First-principles data

| Crystal | Case | Theory | Remark | Result |
|---|---|---|---|---|
| oxygen vacancy near the a-Al₂O₃/a-InGaZn₄O₇ interface | 0.4 angstroms inside the Al₂O₃ (amorphous) from interface 2 | HSE06 hybrid DFT | one site in one model; one charge is only metastable; the defect moves or rebonds away from this site; a lower state of another sort isn't counted; an unsure charge correction; a lower structure may be missing; this method missed its lab check | E(+2/+1) − E_V, with E_V of amorphous InGaZn₄O₇ 4.47 eV; E(+2/0) − E_V, with E_V of amorphous InGaZn₄O₇ 3.44 eV |
| N_O near the a-HfO₂/a-InGaZn₄O₇ interface | site with 1 Ga and 2 Zn neighbors in amorphous InGaZn₄O₇, 4.0 Å away from interface 2 | TASK | one site in one model; a metastable level in HSE06; the glass itself may hold the carrier; the same calculation in HSE06 missed its lab check | E(+1/0) − E_V, with E_V of amorphous InGaZn₄O₇ 0.67 eV |